{"formula": "amorphous Ba40Hf30Zr30 oxide", "xc": "r2SCAN+rVV10", "remark": "a learned potential made the glass; this method failed its lab check; its conductivities tend to be low", "Allen–Feldman κ at 100 K [W/m·K]": 0.327, "Allen–Feldman κ at 150 K [W/m·K]": 0.428, "Allen–Feldman κ at 200 K [W/m·K]": 0.501, "Allen–Feldman κ at 250 K [W/m·K]": 0.552, "Allen–Feldman κ at 400 K [W/m·K]": 0.630, "Allen–Feldman κ at 500 K [W/m·K]": 0.653}
{"formula": "amorphous Sb12Te54Se34", "xc": "r2SCAN+rVV10", "remark": "a learned potential made the glass", "volumetric mass density [g/cm³]": 5.403, "tensile modulus [GPa]": 18.908, "mean number of nearest neighbours": 2.307, "mean bond distance [Å]": 2.710, "energy of formation [eV/atom]": 0.035}
{"formula": "non-crystalline Zr-Hf-La-O-N (cation ratio Zr:Hf:La = 56:37:7, N/(N+O) = 0.35)", "xc": "r2SCAN+rVV10", "remark": "a learned potential made the glass", "high-frequency dielectric constant": 5.70, "εs": 26.4}
{"formula": "amorphous Ta2O5", "case": "Pt on Ta's site, mean over sites", "xc": "DFT-HSE06", "remark": "this method missed its lab check; a learned potential made the glass", "vertical trap level above the valence band edge for q = 0 → -1 [eV]": 2.93, "Ec − E_vert(0→-1) [eV]": 1.95, "vertical trap level above the valence band edge for q = -1 → 0 [eV]": 0.53, "Ec − E_vert(-1→0) [eV]": 4.35, "vertical trap level above the valence band edge for q = -2 → -1 [eV]": 1.04, "Ec − E_vert(-2→-1) [eV]": 3.84}